an added In atom in a-SiCN:H (H content 39 at.%) (EF = E_CBM − Eg/2) was studied in PBEsol on r2SCAN geometries (remark: not checked against measurements; the glass is a bond-switching model), where its charge state with the lowest formation energy equals 1 e.
Within HSE06 on r2SCAN geometries, an excess Ga atom dissolved in OSG (SiCOH) with 1 methyl : 3 Si (EF = E_CBM − Eg/2) (remark: not checked against measurements; the glass is a bond-switching model) is found to have a charge state with the lowest formation energy of 1 e.
Within HSE06 on r2SCAN geometries, H_i at the 30° C-core Shockley partial in the basal plane of SiC (silicon carbide) in No. 186 (4H polytype, Burgers vector 1/3⟨1-100⟩, line along ⟨11-20⟩, glide plane (0001), core structure: glide set, with its core atoms paired along the line, one defect per 12.3 Å of line) (remark: not checked against measurements) is found to have an equilibrium charge state q at the dislocation core for EF = E_VBM + Eg/2 of 0.00 e, a stable q (bulk site, EF − EV = Eg/2) of 1 e, a charge transition level ε(0/-1) at the dislocation core, relative to the bulk VBM of 1.69 eV and a (+1/-1) transition level above the bulk valence band maximum for the defect in bulk material of 1.77 eV.
Within HSE06 on r2SCAN geometries, Ta interstitial at the Lomer dislocation in Si (silicon) in No. 227 (Burgers vector 1/2⟨110⟩, line along ⟨110⟩, glide plane (001), core structure: 5/7 ring, one defect per 15.4 Å of line) (remark: not checked against measurements; the crystal between the cell's cores is strongly sheared) is found to have an equilibrium charge state q at the dislocation core for EF = E_VBM + Eg/2 of -1 e, a stable q (bulk site, EF − EV = Eg/2) of 0.00 e, a charge transition level ε(+1/0) at the dislocation core, relative to the bulk VBM of 0.32 eV, a charge transition level ε(0/-1) at the dislocation core, relative to the bulk VBM of 0.43 eV, a (+2/+1) transition level above the bulk valence band maximum for the defect in bulk material of 0.38 eV and a (+1/0) transition level above the bulk valence band maximum for the defect in bulk material of 0.55 eV.
interstitial Ga in organosilicate glass (SiCOH) with a CH3/Si ratio of 2/3 (EF = E_CBM − Eg/2) was studied in HSE06 on r2SCAN geometries (remark: not checked against measurements; the glass is a bond-switching model), where its charge state with the lowest formation energy equals 1 e.
gallium interstitial in amorphous Si4O5N2 (EF = E_CBM − Eg/2) was studied in r2SCAN (remark: not checked against measurements; a learned potential made the glass; the cell was lower at charge 0, which isn't counted), where its charge state with the lowest formation energy equals 1 e.
Within r2SCAN, Na interstitial in a-SiOCN with 11% H (EF = E_CBM − Eg/2) (remark: not checked against measurements; the glass is a bond-switching model) is found to have a charge state with the lowest formation energy of 1 e.
molybdenum interstitial in amorphous Si2N2O (EF = E_CBM − Eg/2) was studied in DD-PBE0 on r2SCAN geometries (remark: not checked against measurements; a learned potential made the glass; no lower charge was tried; the guest binds to a flaw of the glass in some cells), where its charge state with the lowest formation energy equals 0.00 e.
Within DD-PBE0 on r2SCAN geometries, strontium interstitial in amorphous InGaZnO4 (EF = E_CBM − Eg/2) (remark: not checked against measurements; a learned potential made the glass) is found to have a charge state with the lowest formation energy of 2 e.
Mg_i in a-Si:H ([H] = 10 at.%) (EF = E_CBM − Eg/2) was studied in r2SCAN+rVV10 on r2SCAN geometries (remark: not checked against measurements; a learned potential made the glass; no lower charge was tried), where its charge state with the lowest formation energy equals 0.00 e.
calcium interstitial in amorphous InGaZnO4 (EF = E_CBM − Eg/2) was studied in r2SCAN+rVV10 on r2SCAN geometries (remark: not checked against measurements; a learned potential made the glass), where its charge state with the lowest formation energy equals 2 e.
Within r2SCAN, an added Be atom in a-SiCN:H (H content 39 at.%) (EF = E_CBM − Eg/2) (remark: not checked against measurements; the glass is a bond-switching model; no lower charge was tried) is found to have a charge state with the lowest formation energy of 0.00 e.